Simulation summary

cubic MgO (Fm-3m, #225), substitutional Fe on the Mg site (Fe_{Mg}), charge 0, spin 2, about C2h symmetry, nucleus: Mg with 6 O at 2.06 to 2.11 Å, 4.21 Å from the atom with the most spin, mean of 4 alike; HSE; CQ(²⁵Mg): -1.25 MHz; asymmetry of the EFG tensor: 0.20; integrated spin magnetization in the atom's Voronoi volume: 0.003 electrons; net s-electron spin within the atom's projector augmented-wave sphere: 0.001 electrons; integrated p spin density inside the atomic PAW sphere: 0.001 electrons